DFT results

Calculations on GeAs (C2/m) with r²SCAN yield a density of 4.92 g/cm^3, a decomposition energy ΔE_d (compound minus competing phases) of -13 meV per atom and an E_coh of 3.44 eV/atom. Experiment gives it a density of 5.37 g/cm³ (SiAs type, directly measured density).

With GGA-PBE, we obtain for Zn2IrSc (No. 216) an E_form of -0.43 eV/atom.

With r²SCAN, we obtain for PtGeSe (No. 29) a density of 10.33 g/cm^3, a decomposition energy ΔE_d (compound minus competing phases) of -187 meV per atom and an E_coh of 4.65 eV/atom. Measurements on it find a density of 10.52 g/cm³ (orthorhombic, X-ray density).

With r²SCAN, we obtain for Ni2O7Cl (No. 147) an atomic volume of 13.7 Å³/atom.

Calculations on SrPb2WO6 (I4/m) with r2SCANh yield a calculated electronic band gap of 2.76 eV.

With r²SCAN, we obtain for ScY2B4N (No. 160) a density of 4.87 g/cm^3, a decomposition energy ΔE_d (compound minus competing phases) of 72 meV per atom, an E_coh of 6.22 eV/atom and a density of states at the Fermi level of 0.24 per eV per atom.

Calculations on AgVO3 (C2/c) with r²SCAN yield a density of 4.55 g/cm^3, a decomposition energy ΔE_d (compound minus competing phases) of 65 meV per atom and an E_coh of 5.00 eV/atom. When AgVO3 (orthorhombic) is measured, the density is 5200 kg/m³, or 5.2 g/cm³.

With r2SCAN+rVV10, we obtain for Mn4BeSe5 (No. 82) a net spin moment of 0.00 μ_B/atom.

With r2SCAN+U+rVV10, we obtain for MnTl2Cl5 (No. 123) a net spin moment of 0.00 μ_B/atom.

Calculations on NiCoMg (No. 63) with r²SCAN yield a density of 5.99 g/cm^3, a decomposition energy ΔE_d (compound minus competing phases) of 34 meV per atom, an E_coh of 3.76 eV/atom and a density of states at the Fermi level of 0.55 per eV per atom.

With GGA-PBE, we obtain for ThRb2O3 (No. 12) an E_form of -2.52 eV/atom.

With r2SCAN+D4, we obtain for GeH3Br (No. 14) a calculated electronic band gap of 4.62 eV.